[LAK on r2SCAN geometries] O-doped InAlP₂ (P4̅m2), 6.25% O_P, 1.4×10²¹ cm⁻³, neutral dopants arranged periodically in an ordered alloy, fixed undoped r2SCAN cell, without spin-orbit interaction (remark: not checked against measurements): energy of the conduction valley at 0.21 of the way from Γ to Z relative to the band edge (undoped host) = 0.137 eV, change on doping in the energy of the conduction valley at 0.21 of the way from Γ to Z relative to the band edge = -0.045 eV, energy of the conduction valley at R relative to the band edge (undoped host) = 0.324 eV